First-principles data

Formula; Symmetry; Functional; Conduction-band effective mass [mₑ]
Sn2BaS3; P-3m1; WC; 0.22
ordered Cs0.5Rb0.5I0.5Br0.5; Imm2; PBEsol; 0.35
ScK2SbS4; P2/m; LDA; 0.85
Sr3AsIBr2; P4/mmm; LAK; 0.38